Simulation summary

first TS on the Si–Ge cleavage pathway for water attack on the SiGe model cluster SiH(GeH<sub>3</sub>)(OH)-GeH<sub>3</sub> in aqueous solution, 3 further explicit waters, in pure water, direct path with no adduct; at this point: Si-O forms, Si-Ge breaks and H transfer by ωB97M-V/SMD//B3LYP-D4 => bond order (Wiberg) of the Si–Ge linkage to the departing fragment 0.29, IAO-derived charge of the silicon center 1.15 e, leaving-germanium IAO charge -0.31 e, Wiberg bond order (WBO) of the forming silicon–oxygen bond 0.62
6-atom Au nucleus on a Rh(111) substrate, lowest flat-lying form by PBEsol => shortest Au-Au internuclear distance in the cluster 2.74 Å, shortest bond length to surface Rh 2.65 Å, total Bader charge of the cluster -0.61 e, cluster net spin magnetic moment from Hirshfeld analysis 0.0 μ_B, binding energy of the cluster to the surface, relative to the free cluster in the same frozen geometry (positive if bound) 9.47 eV
SiHCl* → SiH* + Cl* on Co(0001) by rev-vdW-DF2 (remark: this method missed its lab check) => activation barrier relative to the adsorbed reactant 0.06 eV
LaPtSi2 [Cmcm], r2SCAN structure, axes c < a < b by r2SCAN + Boltzmann transport with a constant mean free path (remark: not checked against measurements) => [ρ(B) − ρ(0)]/ρ(0) (orbital, B ⊥ J, mean of three axes, Bλ = 100 T nm) 2.1 %, [ρ(B) − ρ(0)]/ρ(0) (orbital, B ⊥ J, mean of three axes, Bλ = 1000 T nm) 44 %, orbital magnetoresistance with field parallel to current (average of three axes, B times mean free path = 100 T nm) 0.82 %, orbital magnetoresistance with field parallel to current (average of three axes, B times mean free path = 1000 T nm) 14 %
GaF3(01-12) at its fivefold site, ligand transfer F* + SiCl4 → Cl* + SiFCl3, which hands Cl to a top Ga atom (originally bonded to 5 F), 2.01 nm² cell by transition-state theory on r2SCAN+rVV10 (remark: this method missed its lab check on barriers) => log10 r (r in s⁻¹ per free site) from the gas phase at 1 Torr, 150 °C 4.2, log10 r (r in s⁻¹ per free site) from the gas phase at 1 Torr, 250 °C 3.4, log10 r (r in s⁻¹ per free site) from the gas phase at 1 Torr, 350 °C 3.0, log10 of the first-order rate constant in s⁻¹ for reaction of the adsorbed reactant at 150 °C 7.6, log10 of the first-order rate constant in s⁻¹ for reaction of the adsorbed reactant at 250 °C 8.4, log10 of the first-order rate constant in s⁻¹ for reaction of the adsorbed reactant at 350 °C 8.9
amorphous Si3N4 with 4.3 NH2 and 4.3 NH per nm², reaction N-H* + SiHCl3 → N-SiHCl2* + HCl, 1.16 nm² cell, gas at 10 Pa by transition-state theory on r2SCAN+rVV10 (remark: not checked against measurements; its edge-sharing tetrahedra may be unusually reactive; one patch of a glass that a learned potential made; the adsorbed by-product has given its proton to another atom; the slab has a lower form) => Arrhenius activation energy of the gaseous product's desorption step, 250 °C 0.72 eV, log10(A<sub>des</sub> / s⁻¹) for the gaseous product at 250 °C 16.5, lg(k<sub>des</sub>/s⁻¹) for gaseous product desorption, T = 250 °C 9.5
post-reactive complex for InF<sub>3</sub> + SiH<sub>4</sub> → In(SiH<sub>3</sub>)F<sub>2</sub> + HF (silylation, gas phase), singlet by ωB97X-D3(BJ) => ΔS with respect to the free reactants at 298 K and 1 bar -105.8 J/(mol K), r(F–H) for the extra bond linking the two reactants 1.43 Å, F-H Mayer bond order (extra bond between the reactants) 0.21, overall charge on the first reactant's atoms by Hirshfeld (stockholder) partitioning -0.22 e
the reaction CH3C(N)NCH2O* → CH3C(N)NCHO* + H* on Cu(111) by RPBE//rev-vdW-DF2 (remark: not checked against measurements) => ΔE of reaction with adsorbates at infinite separation -0.52 eV
gaseous Ru(CO)2(N2), name: dicarbonyl(dinitrogen)ruthenium by ωB97X-D3(BJ) => Hirshfeld charge q(Ru) 0.15 e, lowest net charge of one carbonyl ligand from Hirshfeld population analysis -0.13 e, Hirshfeld charge of the most positive CO ligand -0.09 e, Hirshfeld charge on the dinitrogen ligand 0.07 e
non-crystalline In–Ga–Zn oxide with [In]:[Ga]:[Zn] = 1:2:1, In atom (bonded to 6 O at 2.05 to 2.49 Å), defect-free, quenched sample 4 by HSE06 on r2SCAN geometries (remark: such values missed their lab check, which had only other elements; a learned potential made the glass) => quadrupole coupling constant C_Q of ¹¹⁵In 217 MHz
otherwise Cl-covered Si(001) with a (2×1) reconstruction, reaction SiH4(g) → SiH3* + H* (dissociative adsorption) at the two atoms of one dimer (bare Si and bare Si), 2.36 nm² cell by transition-state theory on HSE06-D3(BJ)//r2SCAN+rVV10 with a ωB97M-V cluster correction (remark: r2SCAN+rVV10 missed its lab check on barriers) => log₁₀ of the first-order rate constant for reaction from the adsorbed state, in s⁻¹, at 800 °C 10.6, log₁₀ of the first-order rate constant for reaction from the adsorbed state, in s⁻¹, at 1000 °C 10.9
O-vacancy defect in a-InGaZnO<sub>4</sub> cooled at 270 K ps⁻¹, 168-atom sample no. 1 by DD-PBE0 (remark: a learned potential made the glass; not checked against measurements; the highest saddle's energy is only estimated; corrected for the glass's own relaxation) => long-range E<sub>m</sub> from the lowest-energy site in the +2 charge state 1.72 eV